Calculated properties

We ran PET-MAD-S 1.6 (machine-learned potential) on LiBaBi (space group P63/mmc) and found that its formation energy from the elements is -1.04 eV/atom. When B4PAsSb2 (space group Amm2) is calculated with LDA, the calculated band-gap energy is 0.76 eV. We ran PET-OMAD-S (machine-learned potential) on monoclinic ordered Ba0.5Sr0.5Cd2N2 (space group No. 12) and found that its Voigt–Reuss–Hill shear modulus is 51.90 GPa, its E_VRH is 132.1 GPa, its max. Γ phonon freq. (computed cell) is 442.8 cm⁻¹, its mixing energy relative to SrCd2N2 and BaCd2N2 in the P-3m1 structure is 11.57 meV atom⁻¹, its ν_VRH is 0.273 and its speed of sound (longitudinal, polycrystalline) is 4.804 km s⁻¹. We ran HISS on cubic PdSnTi6 (space group No. 200) and found that its volume per atom is 16.7 A^3/atom.